formula  space group  system  method  remark  result
tin(II) selenide  I4/m  Cu atom occupying a Sn lattice site, substituted fraction x = 1/12  DFT (PBEsol)  -  substitution energy 1.13 eV
RuPt$_2$CuAl$_2$  P-4m2  neutral vacancy on the Cu sublattice, supercell size: 24 atoms, reference: pure elements  r2SCAN+SOC  doubtful: it includes the strain energy of another functional's geometry  defect formation energy 1.10 eV
ordered AlP$_{0.2}$Sb$_{0.8}$  Cm  S atom occupying a P lattice site, substituted fraction x = 1/5  r2SCAN+rVV10  -  substitution energy 0.25 eV
Ba$_2$SrPd$_4$Bi$_3$  C222  Pb atom occupying a Bi lattice site (5-fold site), substituted fraction x = 1/9  DFT (PBEsol)  -  density of states within about 0.4 eV of the Fermi level 0.488 states/eV per atom
BaAuZn$_2$Si  I4mm  (100) slab, 8.8 Å thick film  HSE06 hybrid DFT  -  calculated band gap 0.00 eV
PdCo2NiGe2  P3m1  -  optB88-vdW  -  density of states within about 0.4 eV of the Fermi level 0.786 states/eV per atom; spin polarisation near the Fermi level -0.54 %; largest spin moment on one atom 0.014 μB
C$_8$N$_4$H$_{24}$BrCl  P2$_1$  -  MACE-MPA-0 (machine-learned potential)  -  shear modulus (Hill average) 3.04 GPa; Young's modulus (Hill average) 8.26 GPa; highest zone-centre vibration of the computed cell 3241 cm⁻¹; Poisson's ratio (Hill average) 0.359; longitudinal speed of sound in a polycrystal 3.336 km/s; transverse speed of sound in a polycrystal 1.563 km/s
FeSi-type PdAl  -  Li atom occupying a Pd lattice site, substituted fraction x = 1/16  HSE06 hybrid DFT  doubtful  substitution energy 1.48 eV
arsenic dioxide  Pnma  sheet, 2L  SevenNet-0+D3(BJ) (machine-learned potential)  -  cleavage energy 0.81 J/m²
Mg$_4$Pt$_5$Al  P4/mmm  neutral antisite Mg on the Pt sublattice (site 1 of 3), cell size N$_{atoms}$ = 40  DFT (PBEsol)  -  density of states within about 0.4 eV of the Fermi level 0.246 states/eV per atom
Rb3KNa2Bi2  P3m1  Te substituting for Bi (site 1 of 2), 1 in 8  Hartree-Fock  -  net spin moment of the cell 1 μB; largest spin moment on one atom 0.017 μB
WCr$_4$Al  F-43m  Co atom occupying a Cr lattice site, substituted fraction x = 1/16  DFT (PBEsol)  -  density of states within about 0.4 eV of the Fermi level 0.832 states/eV per atom